Calculated properties

| compound | space group | system | theory | remark | result |
|---|---|---|---|---|---|
| tetragonal Ca5Au2Sb | I4/mcm, No. 140 | - | r²SCAN+rVV10 | - | magnetic moment 0.05 μB per atom |
| AuIn | Pnma | (101) surface | RPBE | - | surface energy per unit area 0.39 J/m^2 |
| tetragonal ordered Sn0.5Ge0.25Si0.25 | I-42d, No. 122 | Mg interstitial defect (Mg_{i}) | a hydrogen-like model (on r²SCAN's band mass) | a hydrogen-like estimate | donor ionisation energy (EC − ED) 0.00 eV; deepest defect energy level (above the VBM or below the CBM, whichever is closer) 0.01 eV |
| Y16Mo15O44(AsO4) | P-1 | - | r²SCAN+U | - | E_form -2.92 eV per atom |
| triclinic Mg2WMoO6 | P1, No. 1 | - | r²SCAN+U | - | compression modulus 184 GPa |
| cubic EuMn7O12 | Im-3, No. 204 | - | r²SCAN | - | E_form -2.25 eV per atom |
| monoclinic BaAg2PbS3 | P21/c, No. 14 | - | r²SCAN+rVV10 | - | E_form -0.89 eV per atom |
| Au7PS6 | P213 | - | r²SCAN | - | compression modulus 8 GPa |